Q: What does PBE0-D3(BJ)//ωB97X-D3(BJ) give for the reaction SiFBr3(g) + e⁻ → SiFBr2(g) + Br⁻(g) (remark: not checked against measurements)?
A: The reaction threshold energy from thermochemistry at 0 K is 0.58 eV.

Task: estimate the PBE0-D3(BJ)/SMD//B3LYP-D4 result for Si-N bond breaking in silicon nitride (modeled by the cluster Si(NH2)3-NH2) by an aqueous HF/HOAc etchant (microsolvated by 3 additional H2O, c(preassociated etchant) = 1 mol/L, associative path) (remark: this method missed its lab check).
Answer: relative Gibbs energy of the pre-reactive complex (25 °C, separated reactants as zero) -23.3 kJ/mol, ΔG of TS1 for Si-F bond formation at 25 °C with respect to the separate reactants -1.6 kJ/mol, relative free energy ΔG of the adduct IM1 at 25 °C (separated reactants taken as zero) -54.2 kJ/mol, ΔG(IM2) relative to isolated reactants (adduct, T = 25 °C) -79.8 kJ/mol, ΔG(separated reactants → adduct IM3) at 25 °C -43.3 kJ/mol and Gibbs free energy change from the separated reactants to the fourth intermediate (an adduct) at 25 °C -60.0 kJ/mol

Q: What does harmonic transition-state theory on rev-vdW-DF2 give for the decomposition of surface-bound CH2C(O)CHC(O)CHO to surface-bound CH2C(O)CHC(O)CO and hydrogen adatom on Cu(111) (remark: this method missed its lab check on barriers)?
A: The log10(kf/s⁻¹) at 200 °C is 4.9, the log10(kf/s⁻¹) at 300 °C is 6.4, the log10(kf/s⁻¹) at 400 °C is 7.4 and the log10 of the reverse rate coefficient in s⁻¹ per surface site at 300 °C, for unit coverages of the reacting species is 9.5.

Q: What does r2SCAN on r2SCAN+rVV10 geometries give for a C atom (bonded to H, C and N, and to Co of the surface; one of 2 alike) of intact adsorbed pyrrole on pristine cobalt (0001) substrate (adsorbate coverage of 1.19 per nm²)?
A: The Q_Bader of C (ground state) is 0.14 e, the Bader charge of C with the core hole (hole charge included) is -0.84 e and the number of electrons gained by the adsorbate on core-hole formation from Bader analysis, which overestimates the charge transfer is 0.84.

Q: What does r2SCAN+rVV10 give for polar orthorhombic (Pca21) Hf0.5Zr0.5O2 with Ti on 6.25% of the cation sites ((001) film, +2% epitaxial strain, one Hf15Zr15Ti2O64 SQS supercell)?
A: The cell volume normalized per cation site is 34.23 Å^3, the mean polar displacement of the anions from their fluorite sites is 0.244 Å and the mean biaxial stress (tension positive) is 7.3 GPa.

Q: What does DFT (PBEsol) give for a 5-atom Rh cluster on Pt(111) (lowest form found, unreacted with the surface) (remark: the same calculation in r2SCAN+rVV10 missed its lab check)?
A: The average adatom–adatom binding energy per atom of the cluster, isolated-adatom reference (positive = attractive) is 0.76 eV, the energy to remove one atom from the cluster as an isolated adatom is 1.16 eV, the ΔE per atom relative to bulk metal is 1.12 eV, the average binding energy per atom of the supported cluster, free-atom reference (positive = bound) is 5.56 eV and the energy to split into supported clusters of 3 and 2 atoms is 1.38 eV.

Task: estimate the PBEsol on r2SCAN+rVV10 geometries result for Y in place of Hf paired with a vacancy of O at the 180° domain wall on (110) in polar orthorhombic (Pca21) HfO2 (with the tetragonal pattern reversed and the polar layers in register, charge +1, defect at (0, 0, 0) and (0.25, -0.25, 0.25) of the non-polar parent's cell, 3-fold O site, one defect per 73 Å² of wall) (remark: not checked against measurements; uncorrected for its images' field, which can attract the wall).
Answer: defect–domain-wall binding energy (positive = attractive) 1.001 eV and defect energy offset between the two domains, magnitude 0.001 eV

Task: estimate the CCSD(T)//PBE0-D3(BJ) result for the gas-phase reaction BiH2(SMe) → BiH + MeSH (remark: not checked against measurements; the products need a change of spin).
Answer: enthalpy of activation at 298 K (one step) 114.7 kJ/mol

Q: What does r2SCAN+rVV10 give for a rearranged form of fluorinated monoclinic ZrO2(-111), with F, after adsorbing 1.5 HF per nm² (1.33 nm² cell) (remark: from a provisional projection)?
A: The baseline mean ICOHP per surviving O–Zr back bond, prior to modification, surface O that goes on to bond 1 added H is -4.63 eV and the final-state average ICOHP of the unbroken back bonds to Zr of surface O atoms having 1 added H neighbors is -3.05 eV.

Task: estimate the RPBE on rescaled PBEsol geometries result for the open step along [11-2] on the (111) surface of Al (Fm-3m) (unreconstructed, one layer high, from the vicinal (465) surface with terraces 14.2 Å wide) (remark: such dipoles came out smaller than the few measured ones).
Answer: step-induced dipole moment μ per edge repeat (μ > 0 lowers the work function) -0.122 D

Task: estimate the transition-state theory on r2SCAN+rVV10 result for the reaction B-C + HF → B-F + H-C of one molecule with one B-C bond in a-SiBCN containing 8 at.% H (Si28B24N54C8H10 cell) (one reaction site chosen for its low-lying saddle point, scissile bond 1.55 Å, target B with a first shell of 2 N and 1 C, leaving C with 3 B and 1 Si at 93°, 99° and 105° to the scissile bond) (remark: not checked against measurements; the glass is a bond-switching model; this glass's gap and easiest reactions may be those of defects; may be several orders of magnitude too high; no tunnelling or back reaction).
Answer: lg k at 25 °C (rate constant k in s⁻¹, reactant molecule already beside the bond) -17.9 and reaction rate per bond at 25 °C in equilibrium with a gas reservoir at 1 bar (log10 of the value in s⁻¹) -17.9

Task: estimate the RPBE//rev-vdW-DF2 result for the CHCHCHCHCHCH/Rh(111) adsorption system (remark: the same calculation in rev-vdW-DF2 missed its lab check).
Answer: formation energy ΔEf with respect to gaseous CH4 and H2 7.24 eV

Task: estimate the r2SCAN + T-matrix and Boltzmann transport result for O at the C position in 4H-silicon carbide (4H polytype, C(h) site, q = +2, no phonon-carrier scattering, directionally averaged) (remark: this method missed its lab check on dopants that give free carriers; the defect's scattering is probably a little low).
Answer: κph (T = 300 K, n_def = 1 × 10¹⁷ cm⁻³) 428 W/(m·K), phonon thermal conductivity at 300 K and a defect density of 1 × 10¹⁸ cm⁻³ 420 W/(m·K), κ_lat(300 K) at a defect concentration of 1×10¹⁹ cm⁻³ 372 W/(m·K), κL at 300 K with 1 × 10²⁰ defects/cm³ 241 W/(m·K) and phonon thermal conductivity at 300 K and a defect density of 1 × 10²¹ cm⁻³ 110 W/(m·K)

Task: estimate the HSE06 ΔSCF on r2SCAN+rVV10 geometries result for a C atom (in C12H30HfN3; bonded to 2 H, N, C and Hf) of the adsorbed product of the step O-H* + Hf(NEt2)4 → O-Hf(NEt2)3* + HNEt2 on hydroxylated m-HfO2(-111) slab with 2.3 singly coordinated and 2.3 bridge-bonded OH groups per nm² of surface (adsorbate coverage of 0.76 per nm²) (remark: not checked against measurements; the product may have lower forms).
Answer: core-level C 1s binding-energy shift (relative to C bonded to 2 H, N and C in gaseous Hf(NEt2)4) 0.12 eV

Q: What does transition-state theory on rev-vdW-DF2//r2SCAN+rVV10 give for triethylaluminium adsorbed on amorphous SiO2 with 4.1 OH per nm² (1.45 nm² cell, gas at 10 Pa) (remark: not checked against measurements; one patch of a glass that a learned potential made; the slab has a lower form)?
A: The log10(θ) at adsorption-desorption equilibrium for the intact molecule, 250 °C, reactions ignored is -6.4.

Task: estimate the transition-state theory on ωB97M-V//r2SCAN+rVV10 result for HfCl4 adsorbed on a full inhibitor layer of bis(dimethylamino)dimethylsilane (bound by SiMe2(NMe2)2 + H* → SiC4H12N* + C2H7N; 1.8 per nm²) on a-Al2O3 (7.2 OH/nm²) (cell footprint 1.11 nm²) (remark: not checked against measurements; one patch of a glass that a learned potential made; the slab has a lower form; with estimated vibrations).
Answer: Arrhenius desorption activation energy of the intact molecule at 250 °C 1.67 eV, log10 of the rate constant for non-dissociative desorption in s⁻¹ at 150 °C -1.2, log10 of the rate constant for non-dissociative desorption in s⁻¹ at 250 °C 2.6 and log10 of the rate constant for non-dissociative desorption in s⁻¹ at 350 °C 5.2